{"compound": "Nb3Sb", "space_group": "Pm-3n", "method": "r2SCAN", "mean density of states in a window of roughly ±0.4 eV centred on EF [states/eV per atom]": 0.670}